Calculated properties

When Ag₂Pt₅ (I4/mmm) is calculated with DFT-r2SCAN, the mass density is 17.92 g/cm3, the ⟨dNN⟩ is 2.783 Å, the length of lattice vector a is 2.799 Å, the cell length c is 28.17 Å and the average distance from the Pt site to its 12 nearest neighbors is 2.797 Å.
We ran rVV10 on CdHg₂S₃ (P1) and found that its mass density is 7.048 g/cm3, its ⟨dNN⟩ is 2.461 Å, its length of lattice vector a is 4.168 Å, its lattice parameter b is 7.135 Å, its cell length c is 10.36 Å and its mean interatomic distance between mercury and its 2 nearest neighbouring atoms is 2.456 Å.
We ran DFT-PBEsol on AgAu₃C₄N₄S₄ (Pm) and found that its mass density is 5.085 g/cm3, its ⟨dNN⟩ is 1.505 Å, its length of lattice vector a is 7.650 Å, its lattice parameter b is 3.782 Å, its cell length c is 10.51 Å and its conventional-cell β is 90.70 degrees.
When Co3NiAl4 (Im-3m) is calculated with DFT-r2SCAN, the mass density is 6.198 g/cm3, the ⟨dNN⟩ is 2.463 Å, the length of lattice vector a is 5.688 Å and the average distance from the Al site to its 8 nearest neighbors is 2.463 Å.
When Ca₂MgTe₃ (Cc) is calculated with DFT-r2SCAN, the mass density is 3.328 g/cm3, the ⟨dNN⟩ is 2.891 Å, the length of lattice vector a is 8.377 Å, the lattice parameter b is 14.72 Å, the cell length c is 8.292 Å and the conventional-cell β is 108.1 degrees.
We ran DFT-PBEsol on Cu₅Sb (C2/m) and found that its mass density is 9.260 g/cm3, its ⟨dNN⟩ is 2.568 Å, its length of lattice vector a is 4.520 Å, its lattice parameter b is 8.207 Å, its cell length c is 4.432 Å and its conventional-cell β is 106.5 degrees. In experiments on Cu5Sb (horsfordite), the density is 8.81 g/cm³.
We ran DFT-r2SCAN on ordered LaTe₀.₅S₀.₅ (P6₃/mmc) and found that its mass density is 6.087 g/cm3, its ⟨dNN⟩ is 3.022 Å, its length of lattice vector a is 4.303 Å, its cell length c is 14.88 Å and its average distance from the La site to its 3 nearest neighbors is 2.931 Å.
When HfTa2MoO6 (R3) is calculated with DFT-r2SCAN, the mass density is 10.39 g/cm3, the ⟨dNN⟩ is 2.087 Å, the cell length c is 16.12 Å and the average distance from the Ta site to its 6 nearest neighbors is 2.119 Å.
We ran DFT-PBEsol on Cu₂GaSnSr (Imm2) and found that its mass density is 6.745 g/cm3, its ⟨dNN⟩ is 2.648 Å, its length of lattice vector a is 4.246 Å, its lattice parameter b is 4.247 Å, its cell length c is 11.01 Å and its average first-shell bond length around the Cu site is 2.717 Å.
When IrAuIn2 (Pmmm) is calculated with DFT-r2SCAN, the mass density is 14.07 g/cm3, the ⟨dNN⟩ is 2.855 Å, the length of lattice vector a is 3.102 Å, the lattice parameter b is 3.104 Å, the cell length c is 7.586 Å and the average distance from the Au site to its 14 nearest neighbors is 3.141 Å.
We ran DFT-r2SCAN on FePt2In (P4/mmm) (remark: not the ground state) and found that its mass density is 14.83 g/cm3, its ⟨dNN⟩ is 2.728 Å, its length of lattice vector a is 2.890 Å, its cell length c is 7.517 Å and its average distance from the In site to its 12 nearest neighbors is 2.883 Å.
We ran r²SCAN+D3(BJ) on I₃OTa (C2/m) and found that its mass density is 6.104 g/cm3, its ⟨dNN⟩ is 2.418 Å, its length of lattice vector a is 14.75 Å, its lattice parameter b is 3.862 Å, its cell length c is 12.74 Å and its conventional-cell β is 120.0 degrees.